Computed values

With HSE06-D3(BJ)//r2SCAN+rVV10, we obtain for the reaction O-GaMe2* + O3 → O-GaMe(CH2-OOOH)* (oxidant's insertion; following O-H* + GaMe3 → O-GaMe2* + CH4; the grafted Ga is bonded to one O and one OH of the surface) on hydroxylated (101) surface of α-cristobalite SiO2, 4.9 OH nm⁻², all single silanols (1.63 nm² surface cell) (remark: not checked against measurements; an electron probably moves on adsorption; one determinant describes ozone poorly; the surface has already gained unpaired spins) an activation barrier relative to the adsorbed state of 0.83 eV.